Simulation summary

YAuNi [Imma] by HSE12s+SOC (remark: doubtful: it relaxed to a cell whose proportions differ from the given one's by over 8%) -> theoretical bandgap energy 0.00 eV
Li2Ca4PNSe2 [I4/mmm] by HSE -> theoretical bandgap energy 2.08 eV
CoNiAu2Sn8 [I4/mmm] by HSE -> theoretical bandgap energy 0.00 eV
Ti3HfC3N [Amm2], constrained to the Ti3NbC3N lattice by HSE -> theoretical bandgap energy 0.00 eV
CoNiCuSn2 [P3m1], constrained to the CoNiCuAl2 lattice by LDA -> theoretical bandgap energy 0.00 eV
NbRhSn [F-43m], +1.5% uniaxial deformation along [111], cell otherwise fixed by OFR2 -> theoretical bandgap energy 0.77 eV
WHfTiO6 [P312] by HISS (remark: doubtful) -> theoretical bandgap energy 1.27 eV
Ag2CdTiSe2Te2 [Fmm2] by HSE -> theoretical bandgap energy 0.90 eV
ferroelectric lithium niobate [R3c], (0001) biaxial strain, ε = -0.5% by MGGAC -> theoretical bandgap energy 4.16 eV; vs observed: unstrained LiNbO3 (trigonal, R3c): band gap 4.2 eV (single crystal)
CdZn3Se3Te [Pmm2] by revTPSS -> theoretical bandgap energy 0.95 eV
Mg2Hg2SeTe3 [P3m1] by r²SCAN -> theoretical bandgap energy 0.15 eV
Ca2Au3 [P-3m1] by HSE -> theoretical bandgap energy 0.00 eV
NaIrSe2 [R-3m] by HSE -> theoretical bandgap energy 1.76 eV
YTiPdCu [F-43m] by r2SCAN+D3(BJ)-ATM -> theoretical bandgap energy 0.00 eV
Ga2Al3 [R-3m] by r2SCAN-L -> theoretical bandgap energy 0.00 eV
Cs2RuZnC6N6 [Fm-3m] by HSE -> theoretical bandgap energy 5.79 eV
InGa2As2P [Cm] by TASK -> theoretical bandgap energy 0.99 eV
ScCu4Au [F-43m] by HSE -> theoretical bandgap energy 0.00 eV
TiNbSi3C5 [P3m1] by PBEsol+SOC -> theoretical bandgap energy 0.00 eV
MgZnO2 [Cmmm], +1.5% equibiaxial strain in (001), other strain components zero by HSE -> theoretical bandgap energy 3.69 eV; vs observed: Mg0.5Zn0.5O (alloy): band gap 4.5 eV (film, metastable solid solution)
TaIrNi [P63/mmc] by GGA-PBEsol -> theoretical bandgap energy 0.00 eV
MgRh5 [R32], (0001) biaxial strain, ε = +1.2% by HSE12s -> theoretical bandgap energy 0.00 eV
HfZrGe2O8 [I-4m2], (100) biaxial strain, ε = -3% by ωB97X -> theoretical bandgap energy 11.91 eV
V6Mo3MnCr2 [Cmmm], +2.4% strain applied along the [010] axis by SCAN+rVV10 -> theoretical bandgap energy 0.00 eV